Simulation summary

Compound  Symmetry  System  Functional  Result
PbSnO3  Pm-3m  on the lattice of PbTiO3  DFT-PBE  G_H 122.9 GPa; aggregate Young's modulus Y (VRH) 320.5 GPa; elastic modulus C11 489.3 GPa; elastic modulus C12 163.0 GPa; elastic modulus C44 101.6 GPa
BaMg2P2  P-3m1  +1.5% biaxial strain in the (0001) plane  DFT-PBEsol  lowest Γ-point phonon frequency excluding acoustic modes (imaginary reported as negative) 106.7 1/cm; average high-frequency dielectric constant 8.544; isotropically averaged refractive index n(λ → ∞) 2.923
Ge2Al2Te5  P-3m1  -  rev-vdW-DF2  volume per atom 27.2 Å³ per atom
Bi2Au4Ba  R-3m  -  RPBE+D3  calculated band-gap energy 0.00 eV